First-principles data

CdCu4 (I4/m)
functional: r²SCAN
heat of formation: 0.06 eV per atom